Simulation summary

amorphous hydrogenated silicon-rich nitride (SiN:H) with 13 atomic percent hydrogen (simulation cell Si52N56H16), reaction Si-Si + H2 → Si-H + H-Si of one molecule with one Si-Si bond, at one 2.37 Å bond picked for a low product, with the attacked Si bonded to 3 N and 1 Si, and the leaving Si to 3 N and 1 Si at angles of 98°, 98° and 117° to the bond by PBE0-D3(BJ) on r2SCAN+rVV10 geometries (remark: the glass is a bond-switching model) -> theoretical supercell bandgap at the Γ point prior to insertion of the molecule 3.99 eV, theoretical cell bandgap at the Γ point with the molecule adjacent, prior to reaction 4.00 eV, theoretical zone-centre energy gap of the cell at the product geometry 4.01 eV
MgSiO3 (amorphous), reaction Mg-O + NH3 → Mg-NH2 + H-O of one molecule with one Mg-O bond, at one 2.19 Å bond picked as typical, with the attacked Mg bonded to 6 O, and the leaving O to 1 Si and 3 Mg at angles of 90°, 90° and 99° to the bond by r2SCAN+rVV10 (remark: a learned potential made the glass; leaves out any barrier to the bond's final parting; a higher saddle may lie on the way) -> theoretical band gap E_g at Γ for the transition structure 3.73 eV